DFT results

At the HISS level, an Al dangling bond (backed by three N) with Si in place of the Al near the interface of Si3N4 on the polar faces of Al0.25Ga0.75N (0.7 Å into the Al0.25Ga0.75N from interface 1, the metal face, (0001), of Al0.25Ga0.75N against Si3N4) (remark: one site in one model; the same calculation in HSE06 missed its lab check) shows an Et − Ev (+1/0), Al0.25Ga0.75N of 3.06 eV.

At the HISS level, an N vacancy near the interface of SiO2 on the polar faces of Al0.25Ga0.75N (3.2 Å into the Al0.25Ga0.75N from interface 2, the N face, (000-1), of Al0.25Ga0.75N against SiO2, at a site bonded to 2 Al + 2 Ga) (remark: one site in one model; includes a wider rearrangement of the stack; the same calculation in HSE06 missed its lab check) shows an Et − Ev (+3/+2), Al0.25Ga0.75N of 1.63 eV.